DFT results

Q: What does r2SCAN give for Ti on Si's site next to interstitial N in 4H-SiC [P63mc] (4H polytype, charge 0, Cs symmetry, local vibrational mode: the 2nd highest of 2, mostly of atoms other than the defect's N, in a phonon gap) (remark: its lab check passed, but had no case like this)?
A: The isotopic shift in harmonic frequency on replacing the defect's ¹⁴N with ¹⁵N is -1.7 cm⁻¹ and the Δν_harm (¹²C→¹³C, one C at 1.34 Å from defect N) is -14.2 cm⁻¹.

Q: What does r2SCAN give for interstitial N in wurtzite AlN [P63mc] (charge 0, Cs symmetry, local vibrational mode: the only one, mainly a stretch of N-N)?
A: The isotopic shift in harmonic frequency on replacing the defect's ¹⁴N with ¹⁵N is -18.4 cm⁻¹ and the change in harmonic vibrational wavenumber when one ¹⁴N lying 1.38 Å from the defect's nitrogen is replaced by ¹⁵N is -22.3 cm⁻¹.